First-principles data

- monoclinic WP₂, (100) plane strained biaxially by +1.5%: DFT (LDA) density of states within about 0.2 eV of the Fermi level 0.302 states/eV per atom
- MgAu₂SiSe₄ (Pmn2₁): DFT-PBEsol (remark: doubtful) static dielectric constant 13.3
- AgAu₂TeSe₃I (Cm): TPSSh theoretical band gap 1.33 eV
- HfTiTaPd (P4mm): HISS+SOC density of states within about 0.2 eV of the Fermi level 0.678 states/eV per atom, mean Fermi velocity 5.060 10⁵ m/s
- GaAl₃N₃As (P3m1), (0001) plane strained biaxially by -2.4%: hybrid DFT (HSE06) (remark: doubtful) energy relative to the unstrained cell 14.80 meV/atom
- In₃Al₂P₂As₃ (R3m), (0001) plane strained biaxially by -0.5%: hybrid DFT (HSE06) theoretical band gap 1.24 eV
- BaZnGe3 (I4mm): DFT (LDA) volume 21.3 Å³/atom
- PbSi₃Ge₄ (P3m1): PET-OMat-S (machine-learned potential) elastic constant C44 30.29 GPa, Poisson's ratio (Hill average) 0.263, longitudinal speed of sound in a polycrystal 4.491 km/s, transverse speed of sound in a polycrystal 2.548 km/s, elastic Debye temperature 290.8 K
- HfCuZn₄ (P6/mmm), with the lattice vectors of HfPdZn₄: OFR2 density of states within about 0.2 eV of the Fermi level 0.405 states/eV per atom
- Cs₂Na₂HgAs₂ (R3̄m): DFT (LDA) (remark: doubtful) hole mass (harmonic mean over directions) 1.241 m_e
- Zr2Zn (I4/mmm): optB86b-vdW theoretical band gap 0.00 eV
- Nb₂S (P4/nmm), uniaxially strained by +3% along [110], zero transverse strain: HSEsol density of states within about 0.2 eV of the Fermi level 0.485 states/eV per atom
- Na4Au2PAs (Amm2): PET-OMat-S (machine-learned potential) formation energy -0.50 eV/atom
- Rb₂CuBr₃Cl (Amm2): r2SCAN+rVV10 (remark: not the ground state) volume 34.9 Å³/atom
- K₂Ba₂GaBO₆ (Cm): DFT-PBEsol mean electronic relative permittivity 3.353, long-wavelength refractive index (mean over directions) 1.831
- LiBaIrH₆ (F4̄3m): DFT-PBEsol theoretical smallest direct gap 3.121 eV
- RbAgF₅ (C2/m): PET-MAD-S 1.6 (machine-learned potential) volume 15.9 Å³/atom
- Ba₂N₂Br (C2/c), uniaxially strained by -2.4% along [100], zero transverse strain: r2SCAN+SOC density of states within about 0.2 eV of the Fermi level 0.441 states/eV per atom
- PtPdCuSn (I4̄m2): hybrid DFT (HSE06) volume 15.4 Å³/atom
- Ca₂ZrMnO₆ (Fm3̄m): PET-OMat-S (machine-learned potential) (remark: not the ground state) lowest optical phonon at the zone centre (negative if imaginary) -203.2 cm⁻¹
- spinel CdIn₂O₄, (111) plane strained biaxially by -2.4%: DFT-PBEsol lowest optical phonon at the zone centre (negative if imaginary) 69.78 cm⁻¹
- Ta₂TiC₃ (I4/mmm): DFT (r2SCAN) bulk modulus 313 GPa
- Sc₃SnO (Pm3̄m): DFT-PBEsol Poisson's ratio (Hill average) 0.343, longitudinal speed of sound in a polycrystal 5.525 km/s, transverse speed of sound in a polycrystal 2.699 km/s, elastic Debye temperature 351.1 K
- Al₃GaP₂As₂ (Amm2), under uniaxial strain of -1.6% in the [100] direction: r2SCAN-L energy relative to the unstrained cell 2.732 meV/atom, uniaxial stress, positive in tension -2.150 GPa